Calculated properties

LAK on r²SCAN geometries gives a Zn atom (neighbours O at 1.88, 1.93 and 2.00 Å; nearest metal Zn at 2.63 Å; 1.56 Å from the defect) at an O vacancy holding one H (charge 0; as H on metal; the missing O was bonded to 1 Ga and 3 Zn; nearest metals Zn at 1.6 Å, Zn at 1.7 Å, Zn at 1.8 Å, Zn at 3.5 Å and Zn at 3.5 Å) in amorphous mixed oxide of indium, gallium and zinc in the atomic proportions 1:3:6 (remark: not checked against measurements; a learned potential made the glass; the isotropic part lacks core polarization; this form is never the stable one in HSE06) a ⁶⁷Zn isotropic hyperfine parameter A_iso of 44.9 MHz, a ⁶⁷Zn HFC tensor principal value of least magnitude of 31.8 MHz, a ⁶⁷Zn hyperfine principal value (intermediate in magnitude) of 40.6 MHz and a principal value of A(⁶⁷Zn) with the largest magnitude of 62.2 MHz. LAK on r²SCAN geometries predicts that a Zn atom (neighbours O at 1.92, 1.94 and 2.04 Å; H at 1.84 Å; nearest metal Ga at 2.89 Å; 1.84 Å from the defect) at an O vacancy holding one H (charge 0; as H on metal; the missing O was bonded to 2 Ga and 2 Zn; nearest metals Ga at 1.6 Å, Ga at 1.7 Å, Zn at 2.1 Å, Zn at 2.4 Å and Zn at 2.9 Å) in amorphous Ga-Zn oxide (Ga:Zn = 1:1) (remark: not checked against measurements; a learned potential made the glass; the isotropic part lacks core polarization; this form is never the stable one in HSE06) has a ⁶⁷Zn isotropic hyperfine parameter A_iso of 34.6 MHz, a ⁶⁷Zn HFC tensor principal value of least magnitude of 31.1 MHz, a ⁶⁷Zn hyperfine principal value (intermediate in magnitude) of 31.9 MHz and a principal value of A(⁶⁷Zn) with the largest magnitude of 40.9 MHz. LAK on r²SCAN geometries predicts that a Zn atom (neighbours O at 1.98, 2.03, 2.07, 2.13 and 2.25 Å; nearest metal Ga at 3.02 Å; 2.31 Å from the defect) at interstitial H (charge 0; as H on metal; nearest metals Zn at 1.8 Å, Zn at 2.3 Å, In at 3.2 Å, Ga at 3.2 Å and In at 3.3 Å) in amorphous InGaZnO4 (remark: a learned potential made the glass; the structure isn't a minimum in HSE06; the isotropic part lacks core polarization; this form is never the stable one in HSE06) has a ⁶⁷Zn isotropic hyperfine parameter A_iso of -12.7 MHz, a ⁶⁷Zn HFC tensor principal value of least magnitude of -9.2 MHz, a ⁶⁷Zn hyperfine principal value (intermediate in magnitude) of -14.0 MHz and a principal value of A(⁶⁷Zn) with the largest magnitude of -14.9 MHz. r²SCAN gives a Zn atom (neighbours O at 1.87, 1.96, 1.99 and 2.01 Å; nearest metal Zn at 2.90 Å; 2.32 Å from the defect) at an O vacancy (charge +1; the missing O was bonded to 1 In, 1 Ga and 2 Zn; nearest metals In at 1.6 Å, Zn at 2.3 Å, Zn at 2.5 Å, Ga at 2.7 Å and Zn at 3.5 Å) in amorphous mixed oxide of indium, gallium and zinc in the atomic proportions 1:1:2 (remark: not checked against measurements; a learned potential made the glass; the isotropic part lacks core polarization; this form is never the stable one in HSE06) a ⁶⁷Zn isotropic hyperfine parameter A_iso of -8.7 MHz, a ⁶⁷Zn HFC tensor principal value of least magnitude of -7.6 MHz, a ⁶⁷Zn hyperfine principal value (intermediate in magnitude) of -8.4 MHz and a principal value of A(⁶⁷Zn) with the largest magnitude of -10.2 MHz.